First-principles data

Within HSE06, F on O's site in AgZn2GaO4 (space group I-42m) is found to have a transition level above valence band (+1/0) of 1.62 eV and a transition level below conduction band (+1/0) of 0.03 eV.
The (010) surface of BaAl2Se4 (space group Cccm, #66) (terminated by half a layer of Ba, with Se beneath, from the bulk band edges) was studied in HSE06, where its electron affinity equals 0.6 eV.
Within HSE06, La on Ca's site next to interstitial F in CaF2 (space group Fm-3m) is found to have a binding energy (positive if they attract) (Fermi level at mid-gap) of 0.89 eV and a binding energy (positive if they attract) (between neutral defects) of 7.52 eV.
Lu_i in zircon-type LuVO4 was studied in r2SCAN with HSE06 band edges (remark: further charges may be stable), where its unpaired electrons (charge +3) equals 0.00, its unpaired electrons (charge +2) equals 1 and its unpaired electrons (charge +1) equals 2.
The (100) surface of MnSiO3 (space group P21/c, #14) (terminated by half a layer of Mn, with 2 O beneath, from the bulk band edges) was studied in HSE06, where its electron affinity equals 0.2 eV.
The (0001) surface of FeMoN2 (space group P63/mmc, #194) (terminated by half a layer of Fe, with N beneath) was studied in r²SCAN, where its surface energy equals 2.2 J/m².
V_S in Cu2MgSiSe3S (space group Cm, #8) was studied in HSE06, where its transition level above valence band (+2/0) equals 0.57 eV and its transition level below conduction band (+2/0) equals 1.65 eV.
A chemically disordered alloy of Pb0.25Rh0.75O2 (space group P42/mnm, #136) was studied in r²SCAN, where its mixing energy equals 57.2 meV/atom, its interaction parameter equals 0.916 eV per shared site, its net spin moment equals 0.24 μB/atom, its density equals 7.90 g/cm³ and its volume above Vegard's law equals 0.2 %.